* KAuH₂O₂ (Pm): SevenNet-0 (machine-learned potential) lowest optical phonon at the zone centre (negative if imaginary) 43.82 cm⁻¹
* CdHgTe2 (P3m1): PET-OMat-S+D3(BJ) (machine-learned potential) lowest optical phonon at the zone centre (negative if imaginary) 21.32 cm⁻¹
* HfZrGe₂O₈ (P2): MACE-MPA-0 (machine-learned potential) lowest optical phonon at the zone centre (negative if imaginary) 106.3 cm⁻¹
* LaScAl₂O₆ (I4̄2m): DFT-PBE lowest optical phonon at the zone centre (negative if imaginary) -208.0 cm⁻¹
* B3 ZnO, shear strain of +5.4% between the [001] and [110] directions: MACE-MPA-0 (machine-learned potential) lowest optical phonon at the zone centre (negative if imaginary) 353.7 cm⁻¹
* GePbCSn (P3m1): MACE-MPA-0 (machine-learned potential) lowest optical phonon at the zone centre (negative if imaginary) 33.89 cm⁻¹
* In₃PAs₂ (I4̄m2), biaxial ε∥ = +3%, (001) plane: DFT (LDA) lowest optical phonon at the zone centre (negative if imaginary) 52.37 cm⁻¹
* Cr₂S₃ (R3̄): DFT (LDA) lowest optical phonon at the zone centre (negative if imaginary) -87.23 cm⁻¹